Simulation summary

We ran DFT (PBEsol) on ZnCdGeSiO6 (Pc, monoclinic) and found that its effective mass of electrons is 0.25 m_0.

We ran PW91 on Sb4S3Te3 (C2/m) and found that its effective mass of electrons is 0.16 m_0.